First-principles data

Sc2Co2Si (Immm) | HISS | computed band gap: 0.00 eV
(110) CoPt<sub>2</sub>Ni surface (Pmm2, #25), 8.6 Å thick film | r2SCAN+rVV10 | computed band gap: 0.00 eV
RaAs2O6 (P-31m), (11-20) surface, 9.9 Å film | r2SCAN | computed band gap: 3.57 eV
HfPd<sub>2</sub>Au<sub>6</sub>, slab cut parallel to the (100) plane, thickness ≈ 12 Å, indices referred to the ordered cell | PBEsol | computed band gap: 0.00 eV